First-principles data

At the HSE level, a neutral vacancy on the Y sublattice in Ag1 Au1 In3 Pd1 Y3 (P3) (27-atom supercell, elemental reference states) (remark: doubtful: it includes the strain energy of another functional's geometry) shows a defect formation energy of 3.2 eV.
At the PBEsol+DMFT level, the (10-10) Ag1 Co1 surface (P-3m1) (9.3 Å thin film) shows a theoretical band gap of 0.0 eV.
According to r²SCAN, the (010) surface of Zr2TiRuN4 (P21/m) (8.0 Å film) has a density of states within about 0.2 eV of the Fermi level of 0.323 states/eV per atom.
According to HSE, a Nb-for-Pt substitution in Pt1 Te1 (R-3m) (1 out of 14) (remark: doubtful: it includes the strain energy of another functional's geometry) has a substitution energy of 0.4 eV.
At the MACE-MPA-0 (machine-learned potential) level, Nb1 Rh1 Ta1 Ti1 (F-43m) shows a lowest optical phonon at the zone centre (negative if imaginary) of 138.2 cm⁻¹.
According to optB88-vdW, Bi substituting for Hf in HfTiTe4 (P2/m) (1 in 4) has a density of states within about 0.4 eV of the Fermi level of 0.346 states/eV per atom.
According to HSE06+D3(BJ), a 2D sheet of Mo2 Se5 Te1 V1 (Cm) (2 monolayers) (remark: doubtful) has an electron affinity of 5.5 eV.
At the rVV10 level, In1 Mo1 O4 (Cmmm) shows a largest spin moment on one atom of 0.897 μB.